Simulation summary

* orthorhombic SrZrSi2 [#38]: GGA-PBEsol V/N 21.9 Å3/atom
* In2PSb [P3m1]: r²SCAN (remark: doubtful: it includes the strain energy of another functional's geometry) formation energy -0.25 eV/atom
* TaWAs4 [Cmmm]: PET-OMAD-S (machine-learned potential) Hill shear modulus 77.45 GPa, E_Hill 198.4 GPa
* tetragonal SrPbHf2O6 [#123]: GGA-PBE (remark: doubtful) harmonic average of the effective mass of holes over crystal directions 1.511 m₀
* TiAl [P-6m2], -1.6% biaxial strain in the (11-20) plane: LDA mean density of states in a window of roughly ±0.2 eV centred on E_F 1.285 states/eV per atom, mean Fermi speed 2.893 10⁵ m/s
* TaNbRu2 [P4/mmm], -1.5% biaxial strain in the (100) plane: GGA-PBEsol mean density of states in a window of roughly ±0.2 eV centred on E_F 0.916 states/eV per atom, average in-plane stress (tensile positive) -6.071 GPa
* TaAsCl [R3m], at 1 GPa: GGA-PBEsol mean density of states in a window of roughly ±0.2 eV centred on E_F 0.466 states/eV per atom
* orthorhombic ordered AlP0.25As0.75 [#25]: GGA-PBEsol unit-cell parameter a 3.982 Å, lattice parameter b 7.965 Å, cell parameter along the c axis 5.618 Å, ρ_calc 3.389 g/cm^3, average nearest-neighbor distance 2.417 Å, minimum first-shell distance around As 2.450 Å